[PET-OMat-S (machine-learned potential)] YInSe₃ in P3m1, 2D form, 1 monolayer (remark: doubtful: it includes the strain energy of another functional's geometry): formation energy = -1.17 eV/atom
[r2SCAN] TaAu2Cu, (110) film, about 8 Å thick: density of states N(E) averaged over approximately EF ± 0.2 eV = 0.659 states/eV per atom